DFT results

Within PBEsol, ordered Sn$_{2.25}$Si$_{0.75}$O$_{4}$ (space group C222, #21) (-1.5% (001) biaxial strain) is found to have a hole conductivity effective mass (directional harmonic mean) of 1.342 m_e, a strain energy of 3.832 meV per atom and a mean in-plane stress σ$_{∥}$ (positive = tensile) of -2.975 GPa.

Within PBEsol, 1:2 ordered perovskite barium magnesium niobate (under 10 GPa) (remark: doubtful) is found to have a hole conductivity effective mass (directional harmonic mean) of 1.176 m_e.

K2Au2Zr2PN3 (space group Fmm2) was studied in PBEsol, where its hole conductivity effective mass (directional harmonic mean) equals 0.254 m_e.

Within PBE, Hf$_{2}$GeO$_{6}$ (space group Immm, #71) (remark: doubtful) is found to have a hole conductivity effective mass (directional harmonic mean) of 1.031 m_e.

CsRbSiBrI$_{5}$ (space group Imm2, #44) (+2.4% (001) biaxial strain, out-of-plane dimension fixed) was studied in GLLB-SC (remark: doubtful), where its hole conductivity effective mass (directional harmonic mean) equals 1.093 m_e.

Within GLLB-SC, aluminum nitride (space group P6$_{3}$/mmc, #194) is found to have a hole conductivity effective mass (directional harmonic mean) of 2.377 m_e.

zirconium silicate (space group F-43m, #216) was studied in PBEsol (remark: doubtful), where its hole conductivity effective mass (directional harmonic mean) equals 2.084 m_e.

Sr$_{3}$AsSb (space group Pm-3m, #221) (under 0.5 GPa) was studied in revTPSS, where its hole conductivity effective mass (directional harmonic mean) equals 0.103 m_e.

Within PW91, an atomically thin sheet of molybdenum diselenide (uniaxial ΔL/L$_{0}$ = +2.4% along the in-plane direction orthogonal to a shortest lattice vector) is found to have a hole conductivity effective mass (directional harmonic mean) of 0.659 m_e.

Cd$_{3}$F$_{2}$Br$_{2}$Cl$_{2}$ (space group Fmmm, #69) (uniaxial strain ∥ [001]: +1%, transverse dimensions constant) was studied in PBE (remark: doubtful), where its hole conductivity effective mass (directional harmonic mean) equals 2.946 m_e.

scandium niobate (space group Cmmm, #65) was studied in PBE+rVV10L, where its hole conductivity effective mass (directional harmonic mean) equals 2.221 m_e.

A sheet of CdI2 (+1% biaxial strain in its plane) was studied in PBE, where its hole conductivity effective mass (directional harmonic mean) equals 0.684 m_e, its strain energy equals 0.950 meV per atom and its mean in-plane 2D stress (positive = tensile) equals 0.313 N/m.

Within PBEsol, Bi$_{2}$VAsO$_{8}$ (space group I-4, #82) is found to have a hole conductivity effective mass (directional harmonic mean) of 1.167 m_e.

trigonal magnesium arsenide (+2% (10-10) biaxial strain) was studied in revTPSS, where its hole conductivity effective mass (directional harmonic mean) equals 0.192 m_e, its strain energy equals 4.404 meV per atom and its mean in-plane stress σ$_{∥}$ (positive = tensile) equals 1.623 GPa.

PZO (space group Amm2, #38) was studied in RPBE, where its hole conductivity effective mass (directional harmonic mean) equals 0.628 m_e.

Within PBEsol, KCdLuH$_{6}$ (space group P3m1, #156) is found to have a hole conductivity effective mass (directional harmonic mean) of 0.309 m_e.

HfZrGe$_{2}$O$_{8}$ (space group I-4, #82) (uniaxial strain ∥ [110]: -1.5%, transverse dimensions constant) was studied in PBE (remark: doubtful), where its hole conductivity effective mass (directional harmonic mean) equals 1.450 m_e.

Within r2SCAN, Nb2SnO6 (space group P-3m1) (at 4 GPa) is found to have a hole conductivity effective mass (directional harmonic mean) of 1.461 m_e.

Within r2SCAN, ScInN2 (space group C2/m) (+3% biaxial strain in the (001) plane) is found to have a hole conductivity effective mass (directional harmonic mean) of 0.654 m_e, a strain energy of 20.37 meV per atom and a mean in-plane stress σ$_{∥}$ (positive = tensile) of 8.687 GPa.

TiSi$_{5}$N$_{8}$ (space group F-43m, #216) was studied in WC, where its hole conductivity effective mass (directional harmonic mean) equals 0.837 m_e.

Within GFN1-xTB (tight binding), willemite-II Si3N4 (space group I-43d) (+0.5% biaxial strain in the (111) plane) (remark: doubtful) is found to have a hole conductivity effective mass (directional harmonic mean) of 2.250 m_e.

Within PBEsol, YSc$_{2}$InN$_{4}$ (space group R3m, #160) (-3.6% (0001) biaxial strain, out-of-plane dimension fixed) is found to have a hole conductivity effective mass (directional harmonic mean) of 0.395 m_e, a strain energy of 52.89 meV per atom and a mean in-plane stress σ$_{∥}$ (positive = tensile) of -20.41 GPa.

Within PBEsol, hexagonal lanthana (remark: doubtful) is found to have a hole conductivity effective mass (directional harmonic mean) of 1.899 m_e.

KLaTi$_{2}$O$_{6}$ (space group P4/mmm, #123) was studied in LDA (remark: doubtful), where its hole conductivity effective mass (directional harmonic mean) equals 1.156 m_e.

Within PBE+D3(BJ), ordered Ga$_{0.5}$Al$_{0.5}$P (space group Pmc2$_{1}$, #26) (under uniaxial strain of +1.2% in the [001] direction) is found to have a hole conductivity effective mass (directional harmonic mean) of 0.345 m_e.

Within PBEsol+U, Sr$_{2}$HfTiO$_{6}$ (space group Amm2, #38) (Amm2 symmetry before relaxation) (remark: doubtful) is found to have a hole conductivity effective mass (directional harmonic mean) of 1.354 m_e.

GaAlN2 (space group Pmc21) (-2% uniaxial strain along [010]) was studied in PBE, where its hole conductivity effective mass (directional harmonic mean) equals 0.655 m_e, its strain energy equals 4.167 meV per atom and its applied uniaxial stress (σ > 0 for tension) equals -5.878 GPa.

Within PBE, CdZnPt$_{2}$F$_{12}$ (space group P-1, #2) (-4.5% (001) biaxial strain) is found to have a hole conductivity effective mass (directional harmonic mean) of 3.230 m_e, a strain energy of 9.329 meV per atom and a mean in-plane stress σ$_{∥}$ (positive = tensile) of -2.233 GPa.

Within PBEsol, SiO2 (space group Fddd) (+1% uniaxial strain along [100], other dimensions held) is found to have a hole conductivity effective mass (directional harmonic mean) of 2.268 m_e, a strain energy of 0.628 meV per atom and an applied uniaxial stress (σ > 0 for tension) of 1.850 GPa.

Within PBE+D3, Ge$_{2}$N$_{2}$O (space group Cmc2$_{1}$, #36) (under uniaxial strain of +1.2% in the [001] direction) (remark: doubtful) is found to have a hole conductivity effective mass (directional harmonic mean) of 1.416 m_e.

BeCd3Se2Te2 (space group P3m1) was studied in PBE+D3, where its hole conductivity effective mass (directional harmonic mean) equals 0.194 m_e.

Within r2SCAN, ZnAl$_{2}$ZrN$_{4}$ (space group Pm, #6) (remark: doubtful) is found to have a hole conductivity effective mass (directional harmonic mean) of 2.268 m_e.